HSE06 on r²SCAN geometries run on amorphous In-Ga oxide (In:Ga = 2:1), nearest metal to an H on metal at an O vacancy holding two H (charge 0) (remark: such values missed their lab check; a learned potential made the glass; some sites aren't minima in HSE06; some sites include a lasting rearrangement of the glass) finished: size of the quadrupole coupling C_Q of ⁷¹Ga (mean over 9 sites where that is Ga) = 19.0 MHz, size of the quadrupole coupling C_Q of ⁷¹Ga (lowest of 9 sites where that is Ga) = 7.1 MHz, size of the quadrupole coupling C_Q of ⁷¹Ga (highest of 9 sites where that is Ga) = 36.2 MHz, scatter (1σ) of the size of the quadrupole coupling C_Q of ⁷¹Ga (over 9 sites where that is Ga) = 9.1 MHz, size of the quadrupole coupling C_Q of ⁷¹Ga (mean over the 5 sites where it's bonded to 3 O and 1 H) = 18.4 MHz, size of the quadrupole coupling C_Q of ⁷¹Ga (mean over the 4 sites where it's bonded to 4 O and 1 H) = 19.8 MHz
LAK on r²SCAN geometries run on Ga-Zn-O in the amorphous phase (Ga:Zn at. ratio 1:5), metal with a share of the trapped electrons at an O vacancy (charge 0) (remark: such values missed their lab check; a learned potential made the glass) finished: size of the quadrupole coupling C_Q of ⁷¹Ga (mean over 17 sites where that is Ga) = 18.6 MHz, size of the quadrupole coupling C_Q of ⁷¹Ga (lowest of 17 sites where that is Ga) = 9.8 MHz, size of the quadrupole coupling C_Q of ⁷¹Ga (highest of 17 sites where that is Ga) = 30.7 MHz, scatter (1σ) of the size of the quadrupole coupling C_Q of ⁷¹Ga (over 17 sites where that is Ga) = 5.6 MHz
HSE06 on r²SCAN geometries run on amorphous Ga-Zn oxide (Ga:Zn = 2:1), metal atom (of those within 4 Å) whose 1s level changes most at interstitial H (charge +1) (remark: such values missed their lab check; a learned potential made the glass; some sites include a lasting rearrangement of the glass) finished: size of the quadrupole coupling C_Q of ⁷¹Ga (highest of 19 sites where that is Ga) = 33.6 MHz, scatter (1σ) of the size of the quadrupole coupling C_Q of ⁷¹Ga (over 19 sites where that is Ga) = 6.6 MHz, size of the quadrupole coupling C_Q of ⁷¹Ga (mean over the 14 sites where it's bonded to 4 O) = 19.0 MHz, size of the quadrupole coupling C_Q of ⁷¹Ga (mean over the 4 sites where it's bonded to 5 O) = 18.8 MHz
LAK on r²SCAN geometries run on Ga-Zn-O in the amorphous phase (Ga:Zn at. ratio 1:1), nearest metal to an H on metal at an O vacancy holding one H (charge -1; with two electrons trapped on metals) (remark: such values missed their lab check; a learned potential made the glass; some sites may ionize in a larger cell; some sites include a lasting rearrangement of the glass) finished: size of the quadrupole coupling C_Q of ⁷¹Ga (mean over 11 sites where that is Ga) = 17.9 MHz, size of the quadrupole coupling C_Q of ⁷¹Ga (lowest of 11 sites where that is Ga) = 9.1 MHz, size of the quadrupole coupling C_Q of ⁷¹Ga (highest of 11 sites where that is Ga) = 30.0 MHz, scatter (1σ) of the size of the quadrupole coupling C_Q of ⁷¹Ga (over 11 sites where that is Ga) = 5.6 MHz
HSE06 on r²SCAN geometries run on In-Ga-Zn oxide (amorphous, 1:4:1 metal atomic ratio), nearest metal to an H on metal at interstitial H (charge -1) (remark: such values missed their lab check; a learned potential made the glass; some sites include a lasting rearrangement of the glass; most sites probably have a lower form) finished: size of the quadrupole coupling C_Q of ⁷¹Ga (highest of 21 sites where that is Ga) = 32.5 MHz, scatter (1σ) of the size of the quadrupole coupling C_Q of ⁷¹Ga (over 21 sites where that is Ga) = 6.5 MHz, size of the quadrupole coupling C_Q of ⁷¹Ga (mean over the 7 sites where it's bonded to 3 O and 1 H) = 18.2 MHz, size of the quadrupole coupling C_Q of ⁷¹Ga (mean over the 10 sites where it's bonded to 4 O and 1 H) = 21.1 MHz, size of the quadrupole coupling C_Q of ⁷¹Ga (mean over the 4 sites where it's bonded to 5 O and 1 H) = 18.9 MHz
LAK on r²SCAN geometries run on In-Ga-O in the amorphous phase (In:Ga at. ratio 3:1), metal with a share of the trapped electrons at an O vacancy holding one H (charge -1; with two electrons trapped on metals) (remark: such values missed their lab check; a learned potential made the glass; most sites may ionize in a larger cell; some sites aren't minima in HSE06; some sites include a lasting rearrangement of the glass; most sites are probably less stable than at charge +1) finished: size of the quadrupole coupling C_Q of ⁷¹Ga (mean over 8 sites where that is Ga) = 24.9 MHz, size of the quadrupole coupling C_Q of ⁷¹Ga (lowest of 8 sites where that is Ga) = 16.3 MHz, size of the quadrupole coupling C_Q of ⁷¹Ga (highest of 8 sites where that is Ga) = 36.2 MHz, scatter (1σ) of the size of the quadrupole coupling C_Q of ⁷¹Ga (over 8 sites where that is Ga) = 6.9 MHz
HSE06 on r²SCAN geometries run on In-Ga-Zn oxide (amorphous, 1:1:4 metal atomic ratio), metal atom (of those within 4 Å) whose 1s level changes most at interstitial H (charge +1) (remark: such values missed their lab check; a learned potential made the glass; some sites include a lasting rearrangement of the glass) finished: size of the quadrupole coupling C_Q of ⁷¹Ga (highest of 4 sites where that is Ga) = 23.7 MHz, scatter (1σ) of the size of the quadrupole coupling C_Q of ⁷¹Ga (over 4 sites where that is Ga) = 6.5 MHz
r2SCAN run on amorphous In-Ga-Zn oxide (In:Ga:Zn = 2:3:1), nearest metal to an H on metal at interstitial H (charge -1) (remark: such values missed their lab check; a learned potential made the glass; most sites include a lasting rearrangement of the glass; most sites probably have a lower form) finished: size of the quadrupole coupling C_Q of ⁷¹Ga (mean over 15 sites where that is Ga) = 19.6 MHz, size of the quadrupole coupling C_Q of ⁷¹Ga (lowest of 15 sites where that is Ga) = 10.0 MHz, size of the quadrupole coupling C_Q of ⁷¹Ga (highest of 15 sites where that is Ga) = 35.5 MHz, scatter (1σ) of the size of the quadrupole coupling C_Q of ⁷¹Ga (over 15 sites where that is Ga) = 8.0 MHz, size of the quadrupole coupling C_Q of ⁷¹Ga (mean over the 7 sites where it's bonded to 3 O and 1 H) = 21.5 MHz, size of the quadrupole coupling C_Q of ⁷¹Ga (mean over the 6 sites where it's bonded to 4 O and 1 H) = 16.7 MHz
LAK on r²SCAN geometries run on In-Ga-O in the amorphous phase (In:Ga at. ratio 1:5), metal with a share of the trapped electrons at interstitial H (charge -1; with two electrons trapped on metals) (remark: such values missed their lab check; a learned potential made the glass; some sites may ionize in a larger cell; some sites aren't minima in HSE06; most sites include a lasting rearrangement of the glass; most sites are probably less stable than at charge +1) finished: size of the quadrupole coupling C_Q of ⁷¹Ga (mean over 35 sites where that is Ga) = 25.0 MHz, size of the quadrupole coupling C_Q of ⁷¹Ga (lowest of 35 sites where that is Ga) = 13.2 MHz, size of the quadrupole coupling C_Q of ⁷¹Ga (highest of 35 sites where that is Ga) = 40.2 MHz, scatter (1σ) of the size of the quadrupole coupling C_Q of ⁷¹Ga (over 35 sites where that is Ga) = 6.5 MHz, size of the quadrupole coupling C_Q of ⁷¹Ga (mean over the 32 sites where it's bonded to 3 O) = 25.1 MHz, size of the quadrupole coupling C_Q of ⁷¹Ga (mean over the 3 sites where it's bonded to 4 O) = 24.1 MHz